First-principles data

DFT-LDA run on NbInTlCsTe₄ in I222 (remark: doubtful: it includes the strain energy of another functional's geometry) finished: energy relative to the composition-weighted average of CsTl₂NbTe₄ and CsIn₂NbTe₄ in their I4̄2m forms = -2.969 meV/atom